Calculated properties

* Pt (Fm-3m): r²SCAN average partial charge on platinum by Bader partitioning 0.00 e
* cesium cadmium ruthenium bromide CsCdRuBr6 (C2, No. 5): r²SCAN+rVV10 average partial charge on cesium by Bader partitioning 0.87 e, average partial charge on cadmium by Bader partitioning 1.07 e, average partial charge on ruthenium by Bader partitioning 0.97 e, average partial charge on bromine by Bader partitioning -0.49 e